DFT results

B2 PtSc [Pm3̄m, No. 221] / r2SCAN / incompressibility: 151 GPa
La2ZnSb4 [P-4m2] / r2SCAN+rVV10 / incompressibility: 62 GPa